{"compound": "Cs2PtTe2", "space_group": "Immm", "system": "(110) surface", "method": "r2SCAN+rVV10", "surface energy [J/m2]": 0.3}
{"compound": "CaLaLiO₆Te", "space_group": "Pc", "system": "(011) facet", "method": "r2SCAN", "remark": "perhaps lowered by a distortion", "surface energy [J/m2]": 0.9}
{"compound": "Ge₂Sr₃", "space_group": "P4/mbm", "system": "(201) facet", "method": "r2SCAN", "surface energy [J/m2]": 0.6}
{"compound": "AgNb₃", "space_group": "C2/m", "system": "(001) facet", "method": "r2SCAN", "surface energy [J/m2]": 0.9}
{"compound": "BNTi₃", "space_group": "P2₁/m", "system": "(102̄) facet", "method": "r2SCAN", "surface energy [J/m2]": 2.6}
{"compound": "GeTe₃", "space_group": "P3̄m1", "system": "(101̄0) facet", "method": "r2SCAN+rVV10", "surface energy [J/m2]": 0.3}
{"compound": "Ta2NiRhBe2", "space_group": "Cmcm", "system": "(112) surface, no spin", "method": "r2SCAN", "surface energy [J/m2]": 2.6}
{"compound": "Se₃TeW₂", "space_group": "R3m", "system": "(112̄0) facet", "method": "r2SCAN+rVV10", "surface energy [J/m2]": 1.2}
{"compound": "Ga₂GeLa₆", "space_group": "P6̄2m", "system": "(101̄0) facet", "method": "r2SCAN", "surface energy [J/m2]": 0.8}
{"compound": "Cu₄Mg₄NiO₉", "space_group": "C2/m", "system": "(601̄) facet", "method": "r2SCAN", "surface energy [J/m2]": 0.8}
{"compound": "Ti3Ir2AlO", "space_group": "Fd-3m", "system": "(311) surface", "method": "PBEsol", "surface energy [J/m2]": 2.5}
{"compound": "Au₈Ge₈KSc₆Sr", "space_group": "P3", "system": "(0001) facet", "method": "r2SCAN", "surface energy [J/m2]": 0.6}
{"compound": "MoTaTi", "space_group": "Cm", "system": "(111) facet", "method": "r2SCAN", "surface energy [J/m2]": 2.4}
{"compound": "AlLi₇Nb₂O₁₀", "space_group": "P1", "system": "(1̄11) facet", "method": "r2SCAN", "surface energy [J/m2]": 1.0}
{"compound": "Sr3La8Al16Th5O48", "space_group": "I-42m", "system": "(100) surface", "method": "r2SCAN", "surface energy [J/m2]": 1.4}
{"compound": "Mo₃Si₄", "space_group": "I4/mmm", "system": "(103) facet", "method": "r2SCAN", "surface energy [J/m2]": 2.5}
{"compound": "BCd₂O₅Tl", "space_group": "P2/m", "system": "(001) facet", "method": "r2SCAN", "surface energy [J/m2]": 1.1}
{"compound": "Ir₇Ni₂Rh₃W₄", "space_group": "Pm", "system": "(010) facet, treated as non-magnetic", "method": "r2SCAN", "surface energy [J/m2]": 2.8}
{"compound": "AlCuNbSi", "space_group": "Pmmm", "system": "(111) facet", "method": "r2SCAN", "surface energy [J/m2]": 1.2}
{"compound": "Sc4HfSiO4(AsO4)4", "space_group": "I41/a", "system": "(100) surface", "method": "r2SCAN", "surface energy [J/m2]": 0.8}
{"compound": "Sc₅Se₄Te₄", "space_group": "R3m", "system": "(101̄1) facet", "method": "r2SCAN+rVV10", "surface energy [J/m2]": 0.6}
{"compound": "Ir₂OSc₆", "space_group": "P2₁/c", "system": "(104̄) facet", "method": "r2SCAN", "surface energy [J/m2]": 1.4}
{"compound": "Al₄Cu₃Pd₃Zn₂", "space_group": "P3̄m1", "system": "(011̄4) facet", "method": "r2SCAN", "surface energy [J/m2]": 1.3}
{"compound": "Ba2Pd3PtTl2In2", "space_group": "Pm", "system": "(102) surface", "method": "r2SCAN", "surface energy [J/m2]": 0.8}